DFT results

r²SCAN+rVV10 gives trigonal sodium magnesium scandium chloride (NaMgScCl6) (space group P-31c) a Mg quadrupolar coupling constant C_Q (absolute value) of 0.218 MHz, a highest-frequency Mg NQR line of 0.065 MHz, an electric field gradient (EFG) V_zz at scandium nuclei of 0.26 ×10²¹ V/m², a quadrupole asymmetry parameter for scandium of 0.00, a Sc quadrupolar coupling constant C_Q (absolute value) of 1.41 MHz and a highest-frequency Sc NQR line of 0.302 MHz.